According to r2SCAN molecular dynamics, the recoil ejection of SiI from the surface of hydrogen-terminated silicon (100)-(2×1) with singly capped dimer atoms and 5.1 × 10¹⁴ cm⁻² of iodine in place of hydrogen (kick along the outward normal to the group SiI as a whole, which has 3 Si-Si bonds to the surface and whose Si lies 2.35 Å below the highest atom, 1.18 nm² cell at 0 K, one trajectory after a recoil of 28.13 eV, the departing fragment being the kicked atoms with any ligands that hung on them, less any that have broken away) has a KE_⊥ of the departing fragment at 8.91 fs of 27.20 eV, a KE_⊥ of the departing fragment at 18.1 fs of 25.12 eV, a KE_⊥ of the departing fragment at 27.41 fs of 22.97 eV, a KE_⊥ of the departing fragment at 36.87 fs of 21.74 eV, a KE_⊥ of the departing fragment at 46.49 fs of 20.86 eV and a KE_⊥ of the departing fragment at 56.3 fs of 20.07 eV.
At the r2SCAN level, an In atom (bonded to 6 O; 3.75 Å from the defect) at an O vacancy holding two H (charge +2; as one H on metal and a hydroxyl; the missing O was bonded to 2 In and 2 Ga; nearest metals Ga at 1.7 Å, In at 2.3 Å, In at 2.4 Å, Ga at 2.6 Å and In at 3.5 Å) in amorphous phase of In-Ga-Zn-O with 3:2:1 cation stoichiometry (remark: such values missed their lab check, which had only other elements; a learned potential made the glass; the sign means little, as η is near 1) shows a ¹¹⁵In NQCC (C_Q) of 228 MHz and an electric-field-gradient (EFG) asymmetry η of 0.97.
At the LDA on r2SCAN+rVV10 geometries level, a free-standing (0001) film of 7 cation layers cut from wurtzite (P63mc) ZnO (2×2 cell, with 2 × (OH⁻ added on the positive face and H⁺ added on the negative face), doped with 2 N for O and 1 O vacancy per 36 Å² cell, dopants in the middle layers) (remark: not checked against measurements; unsure, as the film's gap is nearly or fully closed in r2SCAN+rVV10) shows a solution energy with NH3 consumed and H2O released of 2.965 eV per N.
At the r2SCAN on HSE06 geometries level, a Co_Si center in Si2N2O (No. 36) (charge -2, spin 3/2, about C1 symmetry, nucleus: N with 2 Si at 1.65 Å and 1 Co at 1.96 Å, 1.96 Å from the atom with the most spin, the higher in isotropic coupling's size of 2 such) (remark: in a test radical the isotropic part was over 25% off the all-electron value) shows an isotropic hyperfine parameter A_iso of ¹⁴N of 6.23 MHz and a dipolar hyperfine coupling T of ¹⁴N (A∥ = A_iso + 2T) of 0.95 MHz.